Computed values

With PET-OMat-S (machine-learned potential), we obtain for a Ge substitutional on vanadium (Ge_V) in tetragonal B1 S4 V1 in I-4, no. 82 (site fraction 1/5) a substitutional energy of 1.42 eV.

Calculations on Ag substituting for Ti in TiSi2O6 in C2 (1 in 4) with PBEsol yield a substitutional energy of 12.51 eV.

With MACE-MPA-0+D3(BJ) (machine-learned potential), we obtain for an In substitutional on Sn (In_Sn) (site 1 of 2) in trigonal Ge1 K2 Sb2 Sn1 in P3m1, no. 156 (site fraction 1/8) a substitutional energy of 0.45 eV.

With vdW-DF-cx, we obtain for a Sn substitutional on Ge (Sn_Ge) (next to 1 Ge and 3 Si) in trigonal C2 Ge3 Si3 in P3m1, no. 156 (site fraction 1/12) (remark: doubtful: it includes the strain energy of another functional's geometry) a substitutional energy of 1.12 eV.

Calculations on a F substitutional on O (F_O) (next to 4 Zn) in trigonal Cd1 O2 Zn1 in P3m1, no. 156 (site fraction 1/16) with PBEsol+D3 (remark: doubtful: it includes the strain energy of another functional's geometry) yield a substitutional energy of -0.69 eV.

With WC, we obtain for a Ga substitutional on Bi (Ga_Bi) (site 2 of 2) in a sheet of Bi2 Sb1 Sc1 Te6 (site fraction 1/4) (remark: doubtful: it includes the strain energy of another functional's geometry) a substitutional energy of 0.33 eV.

Calculations on a B substitutional on Ge (B_Ge) in cubic C3 Ge1 Si4 in P-43m, no. 215 (site fraction 1/4) with PBE yield a substitutional energy of -1.99 eV.

With PBE, we obtain for a Sb substitutional on Si (Sb_Si) (next to 2 Ge, 3 Si and 5 W) in monoclinic Ge2 Si4 W3 in C2/m, no. 12 (site fraction 1/12) a substitutional energy of 2.32 eV.

With r2SCAN, we obtain for a La substitutional on Ba (La_Ba) in hexagonal Al1 Ba1 Si1 in P-6m2, no. 187 (site fraction 1/8) a substitutional energy of -0.43 eV.

With PBEsol, we obtain for As substituting for Pb in Sn2PbSi in P21/m (1 in 8) (remark: doubtful) a substitutional energy of -0.30 eV.

With PBEsol, we obtain for a Si substitutional on Sb (Si_Sb) in rhombohedral Al1 As1 Ga1 Sb1 in R3m, no. 160 (site fraction 1/7) a substitutional energy of 0.59 eV.

With PBEsol, we obtain for W substituting for Mo in γ-MoC in P-6m2 (1 in 18) a substitutional energy of -0.01 eV.

Calculations on a Se substitutional on Sb (Se_Sb) in InSb-I (site fraction 1/16) with SevenNet-l3i5 (machine-learned potential) yield a substitutional energy of -0.80 eV.

With r2SCAN, we obtain for a Sn substitutional on Al (Sn_Al) (next to 6 Ni) in trigonal Al6 Cu1 Ni2 Pt1 in P3m1, no. 156 (site fraction 1/18) a substitutional energy of 1.20 eV.

Calculations on Bi substituting for Te (site 1 of 4) in SnGe4SeTe4 in Cm (1 in 12) with LDA (remark: doubtful: it includes the strain energy of another functional's geometry) yield a substitutional energy of 0.90 eV.

With MACE-MPA-0 (machine-learned potential), we obtain for an In substitutional on Si (In_Si) (next to 3 Hf, 2 Si and 4 Zr) in monoclinic Hf1 Si2 Zr1 in P21/m, no. 11 (site fraction 1/16) a substitutional energy of 2.18 eV.

With r2SCAN, we obtain for Ir substituting for Rh in Li2RhGa in F-43m (1 in 8) (remark: doubtful) a substitutional energy of 0.10 eV.

With rSCAN, we obtain for a Mg substitutional on Al (Mg_Al) in rhombohedral Al1 Li1 S2 in R3m, no. 160 (site fraction 1/7) (remark: doubtful: it includes the strain energy of another functional's geometry) a substitutional energy of 0.28 eV.

Calculations on a F substitutional on S (F_S) (next to 6 Pb) in trigonal Pb2 S2 Sn1 Te1 in P3m1, no. 156 (site fraction 1/8) with PBE (remark: doubtful) yield a substitutional energy of -1.63 eV.

Calculations on a Bi substitutional on Si (Bi_Si) in orthorhombic C1 Hf2 Si1 in Pmn21, no. 31 (site fraction 1/8) with optB88-vdW (remark: doubtful: it includes the strain energy of another functional's geometry) yield a substitutional energy of 0.66 eV.

With LDA, we obtain for a S substitutional on Sb (S_Sb) (site 6 of 6) in trigonal Al1 Ga3 In2 Sb6 in P3m1, no. 156 (site fraction 1/18) (remark: doubtful: it includes the strain energy of another functional's geometry) a substitutional energy of -0.26 eV.

With LDA, we obtain for a Zn substitutional on Al (Zn_Al) in trigonal Al1 Ga2 Sb3 in P3m1, no. 156 (site fraction 1/4) a substitutional energy of 0.57 eV.

Calculations on Al substituting for Mg in Mg4SnSiO8 in F-43m (1 in 8) with PBEsol+D3(BJ) (remark: doubtful: it includes the strain energy of another functional's geometry) yield a substitutional energy of 1.13 eV.

Calculations on a Sb substitutional on Sn (Sb_Sn) in cubic Ni4 Sn1 Zr1 in F-43m, no. 216 (site fraction 1/4) with r2SCAN yield a substitutional energy of 0.06 eV.

With PBE, we obtain for Ta substituting for Pb (site 2 of 2) in LiBiPb2O6 in R3 (1 in 6) (remark: doubtful: it includes the strain energy of another functional's geometry) a substitutional energy of -6.98 eV.

With PBE, we obtain for a Cd substitutional on Al (Cd_Al) (site 2 of 3) in monoclinic Al3 Be2 Ga1 O8 in Pm, no. 6 (site fraction 1/9) a substitutional energy of 7.33 eV.

With PET-OMat-S (machine-learned potential), we obtain for Cd substituting for Ga in GaAs in P3m1 (1 in 18) a substitutional energy of 0.77 eV.

Calculations on P substituting for Se in Pb2SeTe in P-1 (1 in 8) with PET-OMat-S (machine-learned potential) yield a substitutional energy of 1.56 eV.

With revPBE, we obtain for a Zn substitutional on Li (Zn_Li) in orthorhombic Cl3 Cs1 Li2 in Cmcm, no. 63 (site fraction 1/8) (remark: doubtful: it includes the strain energy of another functional's geometry) a substitutional energy of 3.58 eV.

Calculations on P substituting for C in 3C-SiC in F-43m (1 in 27) with vdW-DF-C09 (remark: doubtful: it includes the strain energy of another functional's geometry) yield a substitutional energy of 2.09 eV.

Calculations on a Sn substitutional on Sb (Sn_Sb) (next to 1 Al and 3 Ga) in trigonal Al2 Ga1 Sb3 in P3m1, no. 156 (site fraction 1/12) with PBE+D3(BJ) yield a substitutional energy of 0.76 eV.

Calculations on a Hg substitutional on Al (Hg_Al) (site 1 of 2) in triclinic Al2 Ga1 N6 Sc3 in P1, no. 1 (site fraction 1/4) with LDA (remark: doubtful: it includes the strain energy of another functional's geometry) yield a substitutional energy of 6.24 eV.